formula  symmetry  system  experiment  functional  work function [eV]
(0 1 2)-oriented IrNbNi surface  No. 62  non-spin-polarized  -  r2SCAN meta-GGA  4.69
Dy3Er3Pb2B2  R-3m  (10-14) surface  -  r2SCAN meta-GGA  2.53
(0 0 1)-oriented GaMg₂Zn surface  No. 140  -  -  r2SCAN meta-GGA  4.05
(101̄0)-oriented Mg₁₁N surface  No. 164  -  -  r2SCAN meta-GGA  3.68
PtHg  P4/mmm  (100) surface  -  r2SCAN meta-GGA  4.40
(3 3 1)-oriented BeNi₂Si surface  No. 225  non-spin-polarized  -  r2SCAN meta-GGA  4.81
(101̄1)-oriented Ca₂Cu₃Mg₂Zn₁₂ surface  No. 166  -  -  r2SCAN meta-GGA  3.70
(1 0 0)-oriented B₂Ta₃ surface  No. 127  -  -  r2SCAN meta-GGA  4.15
HfNb5  P-3m1  (10-13) surface  -  r²SCAN+rVV10  4.23
Nb3W  P4/mmm  (103) surface  -  r2SCAN meta-GGA  3.99
(1 1 0)-oriented half-Heusler AlLiSi surface  -  -  -  r2SCAN meta-GGA  3.90
(2 1 0)-oriented Ti₃W surface  No. 225  -  -  r2SCAN meta-GGA  3.77
(0 0 1)-oriented Al₂As₆Ga₃Zn surface  No. 115  -  -  r2SCAN meta-GGA  5.15
(0 1 0)-oriented Ge₂Li₃Sn surface  No. 63  -  -  r²SCAN+rVV10  3.28
D019 Ti3Ga  P63/mmc  (10-10) surface  -  r2SCAN meta-GGA  4.11
(1 1 0)-oriented PSiTcW surface  No. 25  -  -  r2SCAN meta-GGA  4.86
(213̄1)-oriented AlB2-type B₂Y surface  -  -  -  r2SCAN meta-GGA  2.92
(1 3 1)-oriented C49 Si₂Ti surface  No. 63  -  Si2Ti (Fddd): work function 3.95 eV  r2SCAN meta-GGA  4.49
(213̄0)-oriented NiAs-type PtSb surface  No. 194  -  -  r2SCAN meta-GGA  4.71
(2 0 1)-oriented ErGa₆ surface  No. 125  -  -  r2SCAN meta-GGA  4.25
(1 1 1)-oriented GaLi₂Mg surface  No. 129  -  -  r2SCAN meta-GGA  3.41
SnGeB6  Imma  (010) surface  -  r2SCAN meta-GGA  3.86
(1 1 1)-oriented SbSn₄ surface  No. 12  -  -  r2SCAN meta-GGA  4.28
(0 1 0)-oriented BGe₂Os₃Sc₃ surface  No. 62  -  -  r2SCAN meta-GGA  4.04
(1 0 2)-oriented MoTa surface  No. 129  -  -  r2SCAN meta-GGA  4.66
(1 0 0)-oriented Ba₃Sb surface  No. 12  -  -  r²SCAN+rVV10  2.68
(213̄1)-oriented Au₂Ta surface  No. 191  -  -  r²SCAN+rVV10  4.59
(2 0 1)-oriented N₄YZr₅ surface  No. 12  -  -  r2SCAN meta-GGA  3.79
(2 1 3)-oriented Cr₂Zr surface  No. 141  -  -  r2SCAN meta-GGA  3.63
ZnMn4FeN6  C2/m  (201) surface  -  r2SCAN meta-GGA  4.08
(1 1 0)-oriented Cr₃Ga surface  No. 225  -  -  r2SCAN meta-GGA  4.59
(0 0 1)-oriented CaIn₄N₄Na surface  No. 10  -  -  r²SCAN+rVV10  3.86